{"compound": "AcBr2I(001) surface", "space_group": "Cmcm", "system": "9.5-Å-thick slab", "method": "HSE06", "electron affinity [eV]": 3.06}